Computed values

With r²SCAN+rVV10, we obtain for polar orthorhombic (Pca21) ZrO₂ with Al on 6.25% of the cation sites and compensating vacancies on 1.56% of the O sites (stress-free, one Zr₃₀Al₂O₆₃ SQS, monodomain, 1 = long axis, 3 = polarization direction with fluorite as the nonpolar reference) a clamped-ion component C33 of the elastic tensor of 437 GPa.

Calculations on monoclinic (P21/c) HfO2 (clamped to the polar phase's (011) plane at +1% biaxial strain, in its own lowest orientation) with DFT (r2SCAN) (remark: not checked against measurements) yield an energy relative to the polar o-phase (Pca2_1) film of 61.5 meV per formula unit.